Calculations on FeCoB2 (P21/m) (+1.6% biaxial strain in the (001) plane) with PET-OMat-S (machine-learned potential) yield a mean atomic volume of 8.0 Å3/atom.
With LDA, we obtain for NiSiAs (F-43m) a mean atomic volume of 14.6 Å3/atom.